According to r²SCAN, MnCuFeGe3 (space group Imma) has a mean distance from Cu to its 10 nearest neighbours of 2.541 Å.

According to r²SCAN, CoCu₃Au₄In₄ (space group #10) has a mean distance from Cu to its 10 nearest neighbours of 2.687 Å and a mean distance from Co to its 10 nearest neighbours of 2.666 Å.